Computed values

Mg2Rh5AlB2 (P4/mbm, #127) | HSE06 hybrid DFT | DOS within ~0.4 eV of E_F: 0.220 states/eV per atom
Cs3NaTe4 (Immm), (010) surface, 9.7 Å film | HISS+SOC (remark: doubtful: it includes the strain energy of another functional's geometry) | surface energy σ: 0.35 J/m2
WMo5N6 (R32, #155), Vac_Mo^0 center (site 3 of 3), 48 atoms per supercell | DFT-LDA | DOS within ~0.4 eV of E_F: 0.496 states/eV per atom
ScTi7In2C4P2 (Cm, #8), two dopants in close proximity | HISS | DOS within ~0.4 eV of E_F: 0.355 states/eV per atom